Relaxed structures from a DFT study of amorphous Ru35Zr65; melt-quenched

They can include metastable forms, forms that only their symmetry keeps from distorting, and reference structures, such as a clean host or a free molecule. Many lattices were held, and may come from another functional. Learned potentials proposed many of the starting structures, and made any amorphous part.

A cell of the glass (49 Ru and 91 Zr atoms), relaxed in PBEsol with its volume free:
140
Lattice="13.9258 0 0 0 13.9258 0 0 0 13.9258" pbc="T T T"
Zr 7.417 0.509 0.089
Ru 10.649 0.776 0.114
Ru 10.762 4.904 0.145
Ru 8.049 6.162 0.198
Ru 5.211 9.944 0.195
Zr 13.819 1.225 0.312
Zr 13.872 4.3 0.33
Zr 5.471 7.277 0.415
Zr 3.142 5.081 0.543
Ru 2.519 0.155 0.733
Zr 10.032 7.248 1.207
Zr 7.78 9.416 1.233
Ru 7.297 12.059 1.192
Zr 1.276 11.885 1.322
Zr 12.14 12.728 1.409
Zr 2.953 8.933 1.51
Ru 1.774 2.935 1.585
Zr 4.188 1.828 1.679
Zr 11.389 2.759 1.689
Ru 13.316 10.035 1.695
Zr 6.084 4.364 1.776
Zr 4.665 11.834 1.864
Zr 0.565 6.856 2.007
Ru 9.981 10.676 1.974
Ru 7.669 2.303 2.126
Ru 12.213 5.484 2.372
Zr 9.375 0.128 2.483
Ru 4.213 6.575 2.471
Zr 9.15 4.55 2.666
Zr 7.41 6.811 2.829
Zr 11.93 8.368 3.036
Zr 6.326 0.269 3.222
Zr 1.087 0.74 3.151
Ru 2.942 12.835 3.387
Zr 13.876 3.782 3.521
Zr 5.489 9.069 3.519
Ru 13.711 12.376 3.618
Zr 3.029 4.114 3.676
Zr 8.015 11.619 3.71
Zr 0.778 9.684 3.826
Ru 5.183 2.712 3.885
Zr 12.085 0.915 3.993
Zr 11.399 11.091 4.068
Ru 10.372 6.653 4.178
Zr 8.8 8.836 4.232
Ru 9.705 2.053 4.271
Zr 2.67 7.452 4.373
Ru 3.316 10.169 4.432
Zr 5.466 5.615 4.672
Zr 11.15 4.102 4.804
Zr 3.467 0.869 5.043
Zr 7.423 3.107 4.997
Zr 13.294 6.758 5.152
Zr 5.123 12.116 5.178
Ru 10.432 13.294 5.174
Ru 1.438 5.246 5.339
Zr 1.544 12.184 5.561
Ru 0.076 0.881 5.738
Zr 8.185 0.133 5.891
Zr 8.595 5.977 5.856
Ru 6.564 7.55 5.936
Ru 13.115 9.965 5.865
Ru 6.944 10.42 5.912
Ru 5.839 0.812 5.955
Ru 13.164 3.684 6.321
Zr 10.829 8.396 6.283
Zr 9.516 11.229 6.483
Zr 4.591 9.027 6.637
Zr 12.548 12.655 6.565
Zr 1.592 2.805 6.731
Zr 4.604 3.177 6.764
Zr 11.363 1.669 6.948
Zr 3.481 5.882 6.918
Ru 9.281 3.445 7.003
Ru 6.508 4.77 7.124
Zr 1.34 8.93 7.082
Ru 2.299 0.141 7.402
Zr 11.338 5.412 7.588
Ru 12.805 7.625 7.811
Zr 3.53 11.635 7.788
Zr 7.89 8.802 7.865
Zr 0.623 5.738 7.954
Ru 0.826 11.385 8.126
Zr 6.922 11.993 8.134
Zr 7.359 2.254 8.242
Zr 4.725 0.491 8.332
Zr 12.38 10.059 8.459
Ru 3.008 7.579 8.718
Zr 9.656 13.627 8.731
Zr 0.182 0.08 8.916
Zr 5.521 6.671 8.924
Ru 9.686 10.782 8.877
Zr 13.271 3.196 9.043
Zr 8.266 5.373 8.964
Ru 5.367 9.45 9.117
Ru 2.634 4.684 9.257
Ru 12.044 12.505 9.262
Zr 10.17 3.282 9.551
Zr 2.209 2.039 9.702
Zr 10.539 7.947 9.715
Ru 11.695 1.314 9.799
Zr 4.973 3.594 9.939
Ru 2.558 12.747 9.955
Ru 12.247 5.821 10.1
Zr 2.813 9.704 10.057
Ru 7.541 7.506 10.279
Zr 0.378 7.785 10.267
Ru 7.696 10.18 10.386
Zr 4.978 11.926 10.479
Zr 0.122 11.211 10.719
Zr 6.631 0.581 10.829
Ru 8.526 12.647 10.894
Ru 4.098 1.069 11.023
Ru 7.86 3.119 11.149
Zr 0.631 4.75 11.206
Zr 10.662 10.993 11.15
Zr 3.44 6.21 11.339
Ru 12.408 8.958 11.515
Zr 9.512 1.079 11.639
Ru 0.136 2.002 11.57
Zr 9.77 5.577 11.639
Zr 5.483 8.804 11.606
Zr 6.67 5.534 11.917
Zr 12.225 13.685 11.951
Zr 1.521 13.607 12.162
Zr 11.823 3.202 12.274
Zr 8.715 8.459 12.375
Zr 6.913 11.407 12.634
Ru 3.077 8.467 12.665
Zr 2.589 2.535 12.786
Zr 12.446 6.637 12.846
Zr 3.124 11.055 12.842
Zr 5.704 2.818 12.933
Ru 13.396 11.727 13.169
Zr 4.633 13.717 13.174
Ru 1.244 6.426 13.259
Zr 0.57 9.141 13.278
Zr 8.727 3.354 13.713
Zr 9.611 12.325 13.674
Zr 11.409 9.719 13.916

A cell of the glass (49 Ru and 91 Zr atoms), relaxed in PBEsol with its volume free:
140
Lattice="13.9242 0 0 0 13.9242 0 0 0 13.9242" pbc="T T T"
Zr 10.703 8.538 0.012
Ru 9.64 0.594 0.173
Zr 10.928 12.052 0.202
Zr 2.365 11.406 0.297
Zr 10.951 5.437 0.374
Zr 4.91 6.655 0.434
Ru 13.294 7.042 0.357
Zr 11.608 2.282 0.488
Zr 3.635 3.863 0.619
Ru 6.372 11.087 0.657
Zr 0.845 2.842 0.775
Zr 4.913 13.301 1.061
Zr 2.214 8.456 1.182
Ru 1.546 13.656 1.635
Ru 9.269 3.236 1.674
Zr 4.97 9.463 1.818
Ru 12.827 4.34 1.899
Zr 6.696 4.076 2.042
Ru 8.7 12.129 2.029
Zr 1.168 5.809 2.091
Zr 13.321 8.726 2.108
Zr 8.17 9.028 2.165
Zr 13.726 11.719 2.197
Ru 13.328 1.354 2.394
Ru 10.879 7.668 2.421
Zr 8.14 0.788 2.507
Zr 3.085 1.598 2.638
Ru 6.627 6.977 2.587
Zr 11.317 13.805 2.8
Zr 9.23 5.607 2.875
Zr 10.632 10.454 2.898
Ru 5.592 1.107 3.071
Zr 3.195 12.209 3.224
Zr 6.384 11.902 3.436
Ru 2.913 4.198 3.453
Zr 4.068 6.634 3.484
Zr 11.113 2.996 3.607
Zr 0.442 3.306 3.926
Zr 12.464 6.084 3.925
Ru 1.366 7.915 3.905
Ru 3.685 9.584 3.981
Zr 0.542 13.781 4.427
Ru 12.34 11.664 4.485
Zr 5.077 3.231 4.566
Ru 8.258 10.253 4.565
Zr 9.233 12.621 4.713
Zr 8.183 3.21 4.757
Zr 1.424 10.394 4.848
Zr 6.908 5.871 4.921
Zr 9.49 7.857 4.859
Zr 6.13 8.843 4.893
Zr 12.608 9.042 4.907
Ru 9.721 1.095 5.07
Zr 3.718 0.308 5.281
Ru 10.243 5.079 5.327
Zr 1.476 5.866 5.297
Ru 12.809 1.857 5.379
Zr 6.793 0.307 5.714
Ru 4.182 5.57 5.99
Zr 4.397 11.35 6.082
Zr 11.692 13.662 6.225
Zr 2.556 3.028 6.349
Zr 3.386 8.162 6.372
Ru 1.928 12.65 6.39
Zr 10.47 10.381 6.545
Zr 11.631 6.974 6.834
Zr 13.42 4.301 6.866
Zr 13.539 11.324 6.934
Zr 10.714 2.813 6.95
Ru 4.887 1.682 7.122
Zr 0.498 8.161 7.148
Zr 7.444 11.114 7.102
Ru 8.002 2.284 7.249
Ru 8.333 8.438 7.213
Zr 8.794 5.496 7.347
Zr 6.035 4.042 7.404
Zr 0.218 1.065 7.53
Zr 6.111 7.146 7.548
Ru 5.341 9.557 7.95
Zr 9.172 13.853 7.857
Ru 5.751 12.846 8.027
Ru 12.167 9.346 8.118
Zr 2.444 5.699 8.382
Zr 2.294 10.497 8.355
Zr 3.238 13.79 8.425
Ru 11.057 5.097 8.548
Ru 1.24 3.282 8.653
Ru 9.428 10.738 8.915
Ru 0.647 12.529 9.039
Ru 11.332 1.037 9.143
Zr 6.54 1.2 9.088
Zr 11.699 12.233 9.12
Zr 3.803 2.918 9.345
Ru 5.096 5.57 9.323
Zr 10.286 7.971 9.341
Ru 1.66 8.03 9.429
Zr 9.28 2.785 9.704
Zr 13.246 6.489 9.692
Zr 12.632 3.342 9.785
Zr 4.229 8.094 9.878
Zr 7.396 9.226 9.943
Zr 4.785 11.198 9.978
Zr 7.825 6.134 10.109
Zr 13.652 9.77 10.189
Zr 7.813 12.426 10.175
Zr 13.563 0.528 10.537
Ru 2.281 1.036 10.527
Zr 6.42 3.609 11.037
Zr 10.567 5.308 11.243
Zr 1.946 12.374 11.258
Zr 5.001 0.062 11.373
Ru 8.049 1.022 11.416
Zr 10.463 10.347 11.397
Zr 1.631 3.55 11.523
Zr 10.522 0.011 11.571
Zr 3.849 5.477 11.631
Ru 2.22 9.887 11.606
Ru 12.764 12.059 11.649
Ru 11.052 2.675 11.771
Ru 9.24 7.553 11.832
Ru 12.164 7.629 11.814
Ru 6.683 10.914 11.84
Ru 6.097 6.813 11.896
Ru 4.21 2.596 12.035
Zr 1.196 7.556 12.07
Ru 13.69 2.105 12.507
Zr 13.283 4.935 12.724
Ru 4.375 11.958 12.725
Zr 4.31 9.226 12.76
Zr 8.81 3.109 13.038
Zr 7.228 8.769 13.188
Zr 13.465 10.071 13.194
Zr 2.631 0.814 13.294
Zr 7.696 12.999 13.365
Ru 6.02 4.359 13.477
Ru 2.152 5.789 13.63
Zr 8.087 6.021 13.736
Ru 9.011 10.552 13.666
Zr 13.486 13.692 13.775
Zr 6.143 1.773 13.858

A cell of the glass (49 Ru and 91 Zr atoms), relaxed in PBEsol with its volume free:
140
Lattice="13.9195 0 0 0 13.9195 0 0 0 13.9195" pbc="T T T"
Ru 2.286 4.289 0.107
Zr 13.725 5.469 0.067
Zr 1.157 12.578 0.313
Ru 10.757 1.397 0.499
Ru 10.643 5.659 0.555
Zr 6.85 8.142 0.603
Ru 4.17 8.232 0.642
Zr 11.012 12.448 0.675
Zr 1.531 8.894 0.771
Zr 9.138 3.464 0.883
Ru 7.601 5.678 0.941
Ru 6.077 1.853 1.012
Zr 1.146 2.087 0.98
Zr 4.615 5.666 1.084
Zr 8.357 0.379 1.189
Zr 3.921 10.912 1.202
Ru 6.159 12.694 1.212
Zr 3.92 0.021 1.348
Zr 12.489 8.191 1.282
Zr 8.295 11.186 1.714
Ru 10.706 10.039 1.788
Zr 12.099 3.037 1.923
Zr 9.481 7.605 1.976
Zr 3.795 2.803 2.198
Zr 12.986 0.122 2.528
Zr 13.681 10.92 2.458
Zr 6.704 3.926 2.738
Zr 1.608 5.165 2.669
Ru 1.61 13.617 2.671
Ru 5.849 9.44 2.757
Zr 11.995 5.923 2.874
Ru 10.323 0.066 3.001
Ru 9.34 4.998 3.121
Zr 3.579 7.969 3.198
Zr 6.209 1.032 3.548
Ru 4.382 5.398 3.611
Zr 6.708 6.916 3.573
Zr 0.584 8.107 3.728
Zr 5.658 11.886 3.727
Zr 11.113 11.722 3.847
Zr 0.709 2.216 3.964
Zr 9.455 2.302 3.984
Zr 2.548 11.095 4.047
Zr 8.21 9.674 4.158
Zr 11.669 8.916 4.382
Zr 3.377 0.326 4.545
Zr 8.438 12.957 4.539
Ru 12.073 1.905 4.568
Zr 3.286 3.49 4.951
Ru 0.092 10.466 4.954
Zr 9.592 7.068 5.083
Zr 11.488 4.413 5.24
Ru 12.973 6.624 5.296
Ru 5.923 3.04 5.361
Zr 0.352 13.234 5.403
Zr 8.104 4.556 5.494
Zr 5.403 9.269 5.48
Ru 0.369 4.196 5.561
Zr 2.06 6.369 5.579
Ru 2.601 9.033 5.625
Ru 9.864 10.456 5.866
Ru 6.038 13.852 5.968
Zr 11.009 0.093 6.108
Ru 7.016 11.297 6.144
Zr 4.979 5.799 6.182
Ru 7.139 7.046 6.312
Ru 1.973 1.669 6.404
Zr 4.076 12.189 6.649
Zr 12.172 11.085 6.759
Zr 7.897 1.407 6.984
Zr 0.183 8.301 7.037
Zr 13.267 2.132 7.091
Zr 4.56 1.794 7.343
Ru 9.612 5.86 7.431
Zr 1.459 11.024 7.395
Zr 10.311 3.179 7.547
Zr 8.094 9.193 7.499
Zr 2.025 4.079 7.569
Zr 11.168 7.96 7.677
Zr 8.821 12.47 7.672
Ru 13.243 13.276 7.889
Zr 6.952 4.055 7.987
Zr 12.998 5.303 7.962
Zr 3.858 8.649 7.989
Ru 2.135 6.7 8.169
Ru 5.595 10.73 8.218
Zr 1.83 0.025 8.506
Ru 10.197 10.341 8.625
Ru 10.509 0.821 8.669
Zr 6.109 13.321 8.788
Ru 13.379 10.314 8.854
Zr 4.514 5.354 9.267
Zr 7.638 6.721 9.264
Ru 0.299 3.302 9.491
Ru 13.11 7.406 9.547
Zr 11.313 12.457 9.506
Zr 3.422 11.337 9.699
Ru 11.539 3.16 9.908
Zr 10.559 5.618 9.887
Zr 2.79 2.591 10.023
Zr 13.094 0.996 10.12
Ru 8.193 0.02 10.232
Ru 3.987 0.25 10.201
Zr 8.859 2.777 10.244
Zr 6.13 9.269 10.167
Zr 5.791 2.194 10.349
Ru 9.477 8.207 10.283
Zr 1.335 8.92 10.26
Zr 1.412 5.618 10.369
Ru 3.738 7.545 10.502
Ru 6.871 4.65 10.635
Zr 11.752 9.49 10.649
Zr 8.582 11.333 10.66
Zr 0.399 12.142 10.901
Ru 5.741 11.846 10.959
Ru 12.957 5.176 11.265
Ru 3.971 4.466 11.663
Zr 10.321 0.517 11.753
Ru 1.468 0.634 11.81
Ru 7.659 8.495 12.038
Zr 0.599 3.106 12.132
Zr 5.671 6.649 12.079
Ru 11.613 12.098 12.08
Zr 3.991 9.467 12.293
Zr 8.669 5.908 12.446
Ru 0.156 7.66 12.4
Zr 11.272 3.632 12.538
Zr 11.51 7.148 12.471
Ru 1.666 10.498 12.471
Zr 3.597 12.617 12.518
Zr 6.264 0.155 12.617
Ru 8.313 1.9 12.674
Zr 3.647 2.006 12.944
Zr 2.568 6.678 12.856
Ru 8.645 12.661 13.049
Zr 6.581 10.872 13.119
Zr 6.379 3.669 13.161
Zr 9.784 9.771 13.202
Zr 12.963 0.597 13.26
Zr 12.995 10.276 13.29
